{"compound": "RaIrF6", "space_group": "R-3", "system": "193Ir Mössbauer spectrum", "method": "r2SCAN", "quadrupole splitting (Ir) [mm/s]": -6.62, "field gradient Vzz (Ir) [×10²¹ V/m²]": -42.8, "field gradient's asymmetry (Ir)": 0.12}
{"compound": "ZrCr2", "space_group": "Cmcm", "method": "r2SCAN", "lowest plasmon [eV]": 9.24, "width of hyperbolic range [eV]": 0.00}